Simulation summary

crystal; symmetry; functional; energy of mixing from Ba2ZrPbO6 and Ba2ZrHfO6 in the P4/mmm structure [meV/atom]
Ba₄Zr₂HfPbO₁₂; I4/mmm, tetragonal; r2SCAN meta-GGA; -4.895